At the PET-OMAD-S (machine-learned potential) level, Cs₂Se₃(100) in Cmc2₁ (film 12.2 angstroms in thickness) shows a surface energy γ of 0.18 J m⁻².

According to r²SCAN, the (10-10) surface of ScOs2 in P63/mmc (4.5 Å film) has a surface energy γ of 2.64 J m⁻².

According to PBEsol, arsenic substituting for tellurium (As_Te) in SeTe₂Zn₃ in I4̄m2 (1 in every 10 substituted) has a unit-cell edge length a of 4.170 Å, a lattice constant c of 17.61 Å, an average of the 4 shortest interatomic distances from the doping site of 2.385 Å and a lattice volume change on a per-atom basis of -1.753 %.

According to PBEsol, δ-WN in P-6m2 has a density of states within about 0.2 eV of the Fermi energy of 0.501 states/eV per atom and an average electron speed at the Fermi level of 7.222 10⁵ m/s.